DFT results

Calculations on vacancy-trapped helium in copper [Fm-3m, No. 225] (He next to 12 Cu) with DFT-r2SCAN (remark: not checked against measurements) yield a vacancy trapping energy of interstitial helium neglecting zero-point energy (positive when trapping is favorable) of 2.59 eV and a binding energy Eb between the vacancy and the He interstitial (zero-point vibrations included, positive if binding is favourable) of 2.60 eV. With RPBE on rescaled r²SCAN geometries, we obtain for vacancy-trapped helium in molybdenum [Im-3m, No. 229] (He next to 14 Mo) (remark: not checked against measurements) a vacancy trapping energy of interstitial helium neglecting zero-point energy (positive when trapping is favorable) of 3.69 eV and an Eb(He–vacancy) for interstitial He (positive = bound, incl. r²SCAN ZPE) of 3.71 eV. With RPBE on rescaled r²SCAN geometries, we obtain for He bound to the N vacancy in tantalum mononitride [P-6m2, No. 187] (He next to 2 N and 4 Ta) (remark: not checked against measurements) a vacancy trapping energy of interstitial helium neglecting zero-point energy (positive when trapping is favorable) of 1.42 eV and an Eb(He–vacancy) for interstitial He (positive = bound, incl. r²SCAN ZPE) of 1.50 eV.